First-principles data

BeCd6S3Te4 (space group R3m, rhombohedral) (2 GPa) was studied in r2SCAN, where its cell volume per atom equals 28.0 A^3/atom. Within PET-OMat-S (machine-learned potential), the Ca-Sc-Pb compound CaScPb6 (space group P4/mmm, tetragonal) is found to have a C44 of 14.96 GPa, a Poisson's ratio (Voigt–Reuss–Hill average) of 0.372, an isotropic aggregate VP of 2.492 km s⁻¹, an isotropic aggregate VS of 1.126 km s⁻¹ and a ΘD (elastic) of 122.6 K. PbH3Cl (space group Cmc2_1, orthorhombic) was studied in HSE06+BSE, where its exciton binding energy (lowest direct state) equals 0.558 eV, its energy of the lowest optically active exciton equals 4.487 eV and its n(589 nm) with excitonic effects equals 2.047. Within vdW-DF3-opt1, niobium molybdenum nitride (Nb2Mo3N5) (space group P-6m2, hexagonal) is found to have a density of states within about 0.2 eV of the Fermi energy of 0.421 states/eV per atom. Within PBEsol, zinc hafnium zirconium nitride (Zn2HfZrN4) (space group P2/m, monoclinic) is found to have a lowest zone-centre optic mode frequency (negative when imaginary) of 51.11 1/cm, an average high-frequency dielectric constant of 9.713 and a mean long-wavelength refractive index of 3.117. Within r2SCAN, calcium palladium germanide (CaPdGe) (space group P2_1/c, monoclinic) is found to have a ΘD (elastic) of 263.6 K. Within PBEsol, Al5SiTe4 (space group I4/m) is found to have a lowest zone-centre optic mode frequency (negative when imaginary) of 66.81 1/cm. Within PBEsol, Cd3SeTe2 (space group P-3m1, trigonal) is found to have a compression modulus of 61 GPa. Sn6S5 (space group C2/m) (+1.6% uniaxial strain along [001]) was studied in CHGNet 0.3.0 (machine-learned potential) (remark: doubtful: it relaxed to a cell whose proportions differ from the given one's by over 8%), where its cell volume per atom equals 26.0 A^3/atom. strontium ruthenium iron oxide (SrRuFeO6) (space group P-31c, trigonal) ((0001) biaxial strain, ε = -3%) was studied in PBEsol+SOC (remark: doubtful: the cells may be in different spin or electronic states, so their differences needn't come from the stated change), where its total magnetic moment per atom equals 0.37 Bohr magnetons per atom. C18H10Se2 (space group P2_1/c, monoclinic) was studied in r²SCAN+D4, where its ΔEf equals 0.02 eV per atom. Hf4Si2AsS (space group P-6m2, hexagonal) was studied in MS-PBEl, where its cell volume per atom equals 18.9 A^3/atom. the Ta-Nb-Pd compound TaNbPd6 (space group P-6m2, hexagonal) ((11-20) in-plane biaxial strain of +2%, no out-of-plane cell relaxation) was studied in HSE06, where its density of states within about 0.2 eV of the Fermi energy equals 0.392 states/eV per atom. chromium iridium nitride (Cr3IrN) (space group Pm-3m, cubic) was studied in r2SCAN, where its density of states within about 0.2 eV of the Fermi energy equals 0.917 states/eV per atom, its DOS spin polarization near EF equals 61.16 % and its maximum local spin moment equals 1.920 Bohr magnetons. Within LDA, the Nb-Pt-Zn compound NbPt5Zn2 (space group I4/mmm, tetragonal) is found to have a density of states within about 0.2 eV of the Fermi energy of 0.416 states/eV per atom. Al2SnGeP4 (space group Amm2, orthorhombic) (ordered, space group Amm2, 0% unlike pairs) was studied in r2SCAN, where its volumetric mass density equals 3.623 g/cc, its mean nearest-neighbour (NN) spacing equals 2.387 Å, its length of lattice vector a equals 3.883 Å, its b lattice parameter equals 9.083 Å and its lattice parameter c equals 9.594 Å. K4NiP2 (space group R-3m) was studied in r2SCAN (remark: not the ground state; doubtful), where its orientationally averaged effective hole mass (harmonic average) equals 3.392 m_e. Fe3Ru4Si (space group I4/mmm) was studied in r2SCAN, where its ΔEf equals -0.19 eV per atom. Within LDA, C6H6S6 (space group P2_1/c, monoclinic) (ε = +2.4% along [010], all other strain components zero) (remark: doubtful: a control may not isolate what it is meant to, or may not be quite as described) is found to have an orientationally averaged effective hole mass (harmonic average) of 3.791 m_e. nickel hafnium silicide (Ni4HfSi3) (space group Cmm2, orthorhombic) was studied in OFR2, where its cell volume per atom equals 12.9 A^3/atom. the Mn-Fe-Al compound MnFe5Al4 (space group P4/mmm, tetragonal) was studied in PET-OMat-S (machine-learned potential), where its C44 equals 140.4 GPa, its Poisson's ratio (Voigt–Reuss–Hill average) equals 0.272, its isotropic aggregate VP equals 6.859 km s⁻¹, its isotropic aggregate VS equals 3.837 km s⁻¹ and its ΘD (elastic) equals 561.1 K. Within PET-OMat-S (machine-learned potential), titanium rhenium silicide (Ti3Re4Si) (space group Pmmm, orthorhombic) is found to have a ΔEf of -0.37 eV per atom. Mg2SbN3 (space group C2/c, monoclinic) was studied in PET-OMat-S (machine-learned potential), where its compression modulus equals 118 GPa. manganese tungsten oxide (Mn3WO6) (space group R-3, rhombohedral) (under uniaxial strain of -1% in the [11-20] direction) was studied in rSCAN (remark: not the ground state; doubtful), where its orientationally averaged effective hole mass (harmonic average) equals 2.233 m_e. Within HSE06, Sr3ScPt4 (space group P4/mmm) is found to have a cell volume per atom of 22.8 A^3/atom. the Mg-Sm-Pd-In compound MgSmPd4In2 (space group R-3m, rhombohedral) was studied in MACE-MPA-0 (machine-learned potential) (remark: without LO-TO splitting), where its highest optical phonon frequency at Γ equals 244 1/cm. the Hf-Fe-Cu compound Hf4FeCu3 (space group Pmmm, orthorhombic) ((001) in-plane biaxial strain of +2.4%, no out-of-plane cell relaxation) was studied in r2SCAN (remark: doubtful: a missing or small moment may come from starting with too little spin, or none), where its density of states within about 0.2 eV of the Fermi energy equals 0.987 states/eV per atom. Within PBEsol+D3(BJ), mercury zinc telluride (Hg3ZnTe4) (space group Fmm2, orthorhombic) is found to have a calculated energy gap of 0.00 eV. Within LDA, Al8Ag2Ni2W3Ru (space group Fmmm, orthorhombic) is found to have a calculated energy gap of 0.00 eV. copper indium oxide (Cu2InO4) (space group I4_1/a, tetragonal) was studied in MACE-MPA-0 (machine-learned potential), where its C44 equals 45.72 GPa, its Poisson's ratio (Voigt–Reuss–Hill average) equals 0.332, its isotropic aggregate VP equals 5.521 km s⁻¹, its isotropic aggregate VS equals 2.771 km s⁻¹ and its ΘD (elastic) equals 418.6 K. Mo2TaBC (space group Pmc2_1, orthorhombic) was studied in HSE06, where its calculated energy gap equals 0.00 eV. the Pt-Ir-Co compound Pt3Ir2Co5 (space group P3m1, trigonal) ((0001) in-plane biaxial strain of +2.25%, no out-of-plane cell relaxation) was studied in PBEsol (remark: doubtful), where its strain energy equals 23.62 meV/atom.